Computed values

r²SCAN+SOC predicts that La<sub>3</sub>CSb [Pm-3m, #221] has a density of electronic states g(E) within roughly 0.4 eV on either side of the Fermi level of 0.682 states/eV per atom. r²SCAN+D3(BJ)-ATM predicts that Li substituting for Be in SrBeF4 [P21/c] (1 in 8) (remark: doubtful: it includes the strain energy of another functional's geometry) has a ΔE<sub>sub</sub> of 5.56 eV.